Calculated properties

Formula; Symmetry; System; Method; Remark; Result
Pt8Sc; I4/mmm, tetragonal; -; r2SCAN meta-GGA; -; density of states N(E) averaged over approximately EF ± 0.2 eV 0.908 states/eV per atom
Ag3Ir; Cmmm, orthorhombic; fixed IrRh3 cell; DFT-LDA; -; "density of states N(E) averaged over approximately EF ± 0.2 eV 0.561 states/eV per atom; mean carrier speed at the Fermi energy 5.120 10⁵ m/s"
HfSi; Cmcm, orthorhombic; -; DFT (PBEsol); -; "density of states N(E) averaged over approximately EF ± 0.2 eV 0.256 states/eV per atom; mean carrier speed at the Fermi energy 5.388 10⁵ m/s; Voigt–Reuss–Hill shear modulus 98.69 GPa; isotropic Young's modulus in the Voigt–Reuss–Hill (VRH) scheme 246.3 GPa; Voigt-Reuss-Hill Poisson ratio ν_VRH 0.248; longitudinal sound speed in the polycrystalline material 5.344 km s⁻¹"
In4NPAs2; P3m1; +3% biaxial strain in the (10-10) plane; MN15-L; -; density of states N(E) averaged over approximately EF ± 0.2 eV 0.098 states/eV per atom
Al2Y6O; Fm-3m, cubic; -; DFT (PBEsol); doubtful: the average over energy may be far from the value at the Fermi level itself, and can even change the other way; density of states N(E) averaged over approximately EF ± 0.2 eV 0.768 states/eV per atom
In2Au2Sb; P-3m1, trigonal; -3% uniaxial strain parallel to [11-20]; DFT-LDA; -; density of states N(E) averaged over approximately EF ± 0.2 eV 0.399 states/eV per atom
Au4MnZr; C2/m, monoclinic; -; r2SCAN+rVV10; -; "density of states N(E) averaged over approximately EF ± 0.2 eV 0.351 states/eV per atom; near-EF spin polarization 17.75 %; maximum local spin moment 4.344 μB"
InAgAu4; C2/m, monoclinic; -0.8% uniaxial strain parallel to [001]; HSE06 hybrid DFT; -; "density of states N(E) averaged over approximately EF ± 0.2 eV 0.267 states/eV per atom; strain energy 0.422 meV per atom; tension-positive uniaxial stress -0.853 GPa"
Be2PbS3; P-3m1; -; r2SCAN meta-GGA; -; density of states N(E) averaged over approximately EF ± 0.2 eV 0.067 states/eV per atom
GaPtHf; P-6m2, hexagonal; -; DFT (PBEsol); -; "density of states N(E) averaged over approximately EF ± 0.2 eV 0.540 states/eV per atom; mean carrier speed at the Fermi energy 4.905 10⁵ m/s"
In2AsN; P4/mmm, tetragonal; -; WC; -; "density of states N(E) averaged over approximately EF ± 0.2 eV 0.470 states/eV per atom; mean carrier speed at the Fermi energy 5.346 10⁵ m/s"
GaNb4Si; I422, tetragonal; -; MS2; -; density of states N(E) averaged over approximately EF ± 0.2 eV 0.657 states/eV per atom
SnPtGe; F-43m; -; HSE06 hybrid DFT; -; "density of states N(E) averaged over approximately EF ± 0.2 eV 0.297 states/eV per atom; mean carrier speed at the Fermi energy 9.533 10⁵ m/s"
Pb5C4Ge; Cm, monoclinic; -; WC; -; density of states N(E) averaged over approximately EF ± 0.2 eV 0.107 states/eV per atom
CoMoNb2; P4/mmm, tetragonal; +1.2% uniaxial strain parallel to [001]; DFT (PBEsol); -; "density of states N(E) averaged over approximately EF ± 0.2 eV 0.917 states/eV per atom; mean carrier speed at the Fermi energy 2.832 10⁵ m/s; near-EF spin polarization 12.07 %; maximum local spin moment 0.731 μB; strain energy 1.785 meV per atom; tension-positive uniaxial stress 3.091 GPa"
FeP2; I4/mcm, tetragonal; -; r2SCAN meta-GGA; -; density of states N(E) averaged over approximately EF ± 0.2 eV 0.470 states/eV per atom
BaAu5; F-43m; -; HSE06 hybrid DFT; -; density of states N(E) averaged over approximately EF ± 0.2 eV 0.403 states/eV per atom
RuNb2Ti2; R-3m, rhombohedral; -; DFT (PBEsol); -; density of states N(E) averaged over approximately EF ± 0.2 eV 1.208 states/eV per atom
LiZrCu4; F-43m; -; BLYP; -; density of states N(E) averaged over approximately EF ± 0.2 eV 0.596 states/eV per atom
Ti4GeC2S; P-6m2, hexagonal; -; HSE06 hybrid DFT; -; density of states N(E) averaged over approximately EF ± 0.2 eV 0.307 states/eV per atom
RuW4; I4/m, tetragonal; -; HSE06 hybrid DFT; -; density of states N(E) averaged over approximately EF ± 0.2 eV 0.655 states/eV per atom
Cu3Ir2Pt; P-6m2, hexagonal; (0001) biaxial strain, ε = +1.5%; r2SCAN-L; -; "density of states N(E) averaged over approximately EF ± 0.2 eV 1.206 states/eV per atom; strain energy 7.513 meV per atom; ⟨σ∥⟩ (tension positive) 5.884 GPa"
InPd2Pt2; Immm, orthorhombic; -; r2SCAN+D3(BJ); -; density of states N(E) averaged over approximately EF ± 0.2 eV 0.727 states/eV per atom
AuTi3; P4/mmm, tetragonal; -; DFT (PBEsol); -; "density of states N(E) averaged over approximately EF ± 0.2 eV 1.014 states/eV per atom; mean carrier speed at the Fermi energy 2.025 10⁵ m/s; Voigt–Reuss–Hill shear modulus 48.60 GPa; isotropic Young's modulus in the Voigt–Reuss–Hill (VRH) scheme 130.4 GPa; second-order elastic constant C11 213.8 GPa; second-order elastic constant C12 67.59 GPa"
Al3Sc4; P6/mmm, hexagonal; -; DFT (PBEsol); -; "density of states N(E) averaged over approximately EF ± 0.2 eV 1.226 states/eV per atom; Voigt–Reuss–Hill shear modulus 44.53 GPa; isotropic Young's modulus in the Voigt–Reuss–Hill (VRH) scheme 111.9 GPa; second-order elastic constant C11 151.8 GPa; second-order elastic constant C12 46.44 GPa; second-order elastic constant C13 45.29 GPa"
Mo4RuNb; Cmmm, orthorhombic; -; BEEF-vdW; -; density of states N(E) averaged over approximately EF ± 0.2 eV 0.930 states/eV per atom
CaLa2Cu; R-3m; -; r2SCAN+rVV10; -; "density of states N(E) averaged over approximately EF ± 0.2 eV 1.342 states/eV per atom; mean carrier speed at the Fermi energy 2.095 10⁵ m/s"
Mo7Ti; P4/mmm, tetragonal; (001) biaxial strain, ε = -3%; r2SCAN meta-GGA; -; "density of states N(E) averaged over approximately EF ± 0.2 eV 0.490 states/eV per atom; strain energy 46.98 meV per atom; ⟨σ∥⟩ (tension positive) -16.80 GPa"
ScNbCo4; F-43m; -1% biaxial strain in the (110) plane; HSE06 hybrid DFT; -; "density of states N(E) averaged over approximately EF ± 0.2 eV 0.666 states/eV per atom; strain energy 2.563 meV per atom; ⟨σ∥⟩ (tension positive) -3.348 GPa"
InWTi2; P4/mmm, tetragonal; +3% uniaxial strain parallel to [110]; WC; -; "density of states N(E) averaged over approximately EF ± 0.2 eV 0.666 states/eV per atom; mean carrier speed at the Fermi energy 3.252 10⁵ m/s"
Pd2In2AuSb; R-3m, rhombohedral; -; r2SCAN meta-GGA; -; "density of states N(E) averaged over approximately EF ± 0.2 eV 0.479 states/eV per atom; polarization-averaged intraband plasma energy 6.654 eV; ħω_p,ab 7.152 eV; bare c-axis plasma frequency ωp,c 5.523 eV; direction-averaged resistivity scaling figure of merit (ρ0λ) 10.10 10⁻¹⁶ Ω m²; ab-plane ρ × λ 9.345 10⁻¹⁶ Ω m²"
Al2Rh3Fe; P4/mmm, tetragonal; uniaxially strained by +3% along [100], zero transverse strain; DFT (PBEsol); -; "density of states N(E) averaged over approximately EF ± 0.2 eV 0.553 states/eV per atom; near-EF spin polarization -62.31 %; maximum local spin moment 3.209 μB; strain energy 10.35 meV per atom; tension-positive uniaxial stress 7.881 GPa"